Computed values

compound  space group  theory  calculated energy gap [eV]
rhombohedral NiSe  R3m, No. 160  HSE  0.0
K3PaO4  Cmmm  HSE  4.8
rhombohedral CoPt3O8  R-3m, No. 166  HSE  2.2
orthorhombic CaThBr6  Pmma, No. 51  HSE  3.3